Simulation summary

Formula & Symmetry & Functional & Theoretical onset energy in excess of the band gap E$_g$ [eV] & Threshold energy for direct absorption of 10 per micrometer [eV] & α at 589 nm (direct transitions only) [per μm] & Maximum theoretical PV efficiency for a 0.5-micrometer-thick absorber (direct absorption only) [%] \\
\hline
SrRuF6 & R-3m & r²SCAN shifted to the HSE06 gap & 0.11 & 5.84 & 0.00 & 3.1 \\
K3Al2P3 & P21/m & r²SCAN+rVV10 shifted to the HSE06 gap & 0.06 & 2.99 & 0.00 & 9.7 \\